Calculated properties

Within ωB97X-D3(BJ), gaseous AlCl2(OtBu)⁺ (doublet, cation of: (tert-butoxo)dichloroaluminium) is found to have a Hirshfeld partial charge on aluminum of 0.65 e, a Hirshfeld net atomic charge on each chlorine of -0.10 e, a q_Hirshfeld(OtBu) of 0.56 e, an Al Hirshfeld spin population of 0.02, a Hirshfeld atomic spin population of each Cl of 0.01 and a net spin population on the t-butoxy moiety from Hirshfeld partitioning of 0.96.
the reaction SiHCl3* → SiHCl2* + Cl* on W(110) was studied in optB88-vdW//rev-vdW-DF2 (remark: the same calculation in rev-vdW-DF2 missed its lab check; it probably has a faster way to split; the saddle is mainly another motion than the bond's breaking), where its E_TS − E_IS, with the adsorbed reactant as initial state equals 0.10 eV and its E_TS relative to the gas-phase reactant equals -0.49 eV.
Within r2SCAN, a C dangling bond (backed by three C, a C on a Si site of the top layer) near the interface of SiO2 on the polar faces of 4H-SiC (model 4) (0.9 Å into the 4H-SiC from interface 1, the Si face, (0001), of 4H-SiC against SiO2, total charge 0, reaction: C• + HCl → C-Cl + H) (remark: one path at one site in one model; only H's modes are counted; not checked against measurements) is found to have a zero-point energy of the transition state minus that of the reactant state, with hydrogen of -0.171 eV, a forward-barrier shift from zero-point motion with deuterium of -0.121 eV, a zero-point correction to the reverse barrier with hydrogen of -0.007 eV, a ZPE(transition state) − ZPE(final state) for deuterium of -0.005 eV, a ΔE_ZPE (reaction, H) of -0.164 eV and a zero-point energy correction to the reaction energy, with deuterium of -0.116 eV.
the Σ73 (981)[-111] symmetric tilt grain boundary in fcc Al was studied in r2SCAN (remark: this method missed its lab check; a lower structure may exist; may depend on the cell's size), where its interfacial energy of the grain boundary equals 0.439 J/m^2 and its area-normalized excess volume equals 0.24 Å.
Within LAK, rock salt yttrium monoselenide (after r2SCAN structural relaxation) (remark: the lattice has imaginary phonons at 295 K in one or more functionals) is found to have a ρ₀λ figure of merit in the constant-mean-free-path approximation of 10.7 ×10⁻¹⁶ Ω m².
An O atom (bonded to 1 In, 1 Ga and 2 Zn at 1.86 to 2.31 Å) in amorphous In-Ga-Zn oxide (In:Ga:Zn = 1:1:2) (defect-free, quenched sample 5) was studied in r2SCAN (remark: such values missed their lab check; a learned potential made the glass), where its C_Q(¹⁷O) equals 3.25 MHz and its EFG asymmetry parameter η equals 0.45.
an unsupported 6-cation-layer (001) slab cleaved from ferroelectric o-HfO2 (Pca21) (polar along c, 1×2 in-plane supercell, 2 ion pairs adsorbed (OH⁻ on the positive side, H⁺ on the negative side), 1 substitutional magnesium on hafnium sites and 1 oxygen vacancy per 52 Å² supercell, dopants in the cation plane nearest the negative polar surface) was studied in r2SCAN on r2SCAN+rVV10 geometries (remark: not checked against measurements), where its solution energy (taking up rock-salt MgO and giving off monoclinic HfO2) equals -0.196 eV per Mg.
Within PBEsol ΔSCF on r2SCAN+rVV10 geometries, an O atom (in ClMoO2; bonded to Mo) of the adsorbed product of the step MoO2Cl2 → MoO2Cl* + Cl* on clean anatase-TiO2(101) slab (surface concentration Γ = 0.86 nm⁻²) (remark: its lab check passed, but had no case like this; the product may have lower forms) is found to have an O 1s binding energy (referenced to the vacuum level of the adsorbate-free surface, calibrated to one measured line) of 536.81 eV and an E_B(O 1s) − E_B(substrate O 1s) of 1.14 eV.
monoclinic (P21/c) Hf0.5Zr0.5O2 with Fe on 6.25% of the cation sites and compensating vacancies on 1.56% of the O sites (stress-free, one quasi-random Hf15Zr15Fe2O63 cell) was studied in LDA (remark: not checked against measurements), where its energy referenced to the polar Pca21 structure equals -45.8 meV per formula unit.
Within r2SCAN+rVV10, one H2O molecule in phosphosilicate glass (PSG) with P:Si = 1:8 (Si32P4O74 model) (diffusion-path bottleneck for a single cell, surrounding ring of 9 Si, 2 P and 11 O, nearest atom of the undisturbed glass 1.54 Å from the centre, closest gas–glass pair H–O at 1.61 Å, evaluated at the transition state) (remark: the glass is a bond-switching model) is found to have a highest harmonic eigenfrequency of the guest with the glass immobilised of 3840 cm⁻¹, an ω_harm of the guest (2nd highest mode, fixed host) of 3470 cm⁻¹, a harmonic wavenumber ν̃ of the 3rd highest guest mode in a rigid glass matrix of 1640 cm⁻¹, a harmonic wavenumber ν̃ of the 4th highest guest mode in a rigid glass matrix of 700 cm⁻¹, a harmonic wavenumber ν̃ of the 5th highest guest mode in a rigid glass matrix of 520 cm⁻¹ and a harmonic wavenumber ν̃ of the 6th highest guest mode in a rigid glass matrix of 370 cm⁻¹.
one Mo adatom on Mo(110) with substitutional Mg at x = 0.25 in the first atomic layer was studied in transition-state theory on PBEsol with r2SCAN+rVV10's prefactor (remark: not checked against measurements; the added element's arrangement is assumed), where its adatom hop rate per path along the easy diffusion direction at 25 °C equals 2.3e-20 s⁻¹, its adatom hop rate per path along the easy diffusion direction at 100 °C equals 8.8e-14 s⁻¹, its adatom hop rate per path along the easy diffusion direction at 250 °C equals 2.8e-06 s⁻¹ and its adatom hop rate per path along the easy diffusion direction at 400 °C equals 0.041 s⁻¹.
Within ωB97X-D3(BJ), gaseous HfCl4(py) (name: tetrachloro(pyridine)hafnium) is found to have a Hirshfeld partial charge on hafnium of 0.59 e, a lowest net atomic charge on Cl from Hirshfeld population analysis of -0.22 e, a maximum Cl partial atomic charge (Hirshfeld) of -0.20 e and a Hirshfeld charge on the pyridine ligand of 0.25 e.